Calculated properties

formula, symmetry, functional, splitting of the top two valence bands [eV]
CsHfON, Pca21, DFT (r2SCAN), 0.04
monoclinic ordered Zr0.5Ti0.5CoSb, Pm, DFT (r2SCAN), 0.00
monoclinic NaBiCd2Cl8, P2/m, r2SCAN+rVV10, 0.27
trigonal BaCN2, P3_121, DFT (r2SCAN), 0.07
InSn3Cl7, C2/m, r2SCAN+rVV10, 0.14
monoclinic CsZnCl3, C2/m, r2SCAN+rVV10, 0.09
triclinic C16H15BrCl3NO2, P-1, r2SCAN+rVV10, 0.04
SrLaON, Pmma, DFT (r2SCAN), 0.21
trigonal Li2HfN2, P-3m1, DFT (r2SCAN), 0.00
orthorhombic Sr2CaSnH2, Cmcm, r2SCAN+rVV10, 0.07
monoclinic K2Ag2PbF6, C2/m, DFT (r2SCAN), 0.23
orthorhombic Cs2KAlP2, Ibam, r2SCAN+rVV10, 0.30
cubic YBiF6, Fm-3m, DFT (r2SCAN), 1.73
SrIr2P2, P3221, DFT (r2SCAN), 0.26
cubic TlPd3O4, Fm-3m, DFT (r2SCAN), 0.00
CaZnSbH, P3m1, DFT (r2SCAN), 0.00